r2SCAN predicts that Cu2LiZn3 (space group P-3m1, No. 164) has a magnetic moment of 0.00 μB/atom.

HSE06 predicts that CuLiS3Zr (space group Cmcm, No. 63) has a calculated band gap of 1.35 eV.

r2SCAN gives BRuTi (space group P-62m, No. 189) a degree of current spin polarization (negative when minority-spin dominated) of 0.0 %.

r2SCAN+rVV10 gives Na2SSe2Ti (space group Imm2, No. 44) a ρ_calc of 3.53 g cm⁻³ and a cohesive energy of the solid of 4.00 eV atom⁻¹.

r2SCAN+D4 predicts that BiRhS (space group Pca21, No. 29) has a ρ_calc of 9.74 g cm⁻³ and an energy above the lowest-energy combination of other phases of 26 meV atom⁻¹. When BiRhS (pyrite-type derivative, P213) is measured, the density is 9.88 g/cm³ (298 K, X-ray density).

r2SCAN predicts that AlI3Li2Te (space group Cm, No. 8) has a high-frequency dielectric constant of 3.94.

linear response in PBEsol predicts that D019 InTi3 has an electron-phonon mass enhancement parameter λ of 0.32.

r2SCAN, of the electrons alone, at long wavelengths gives Na6As2S7 (space group R3) an optical refractive index of 2.016 and a birefringence of 0.116.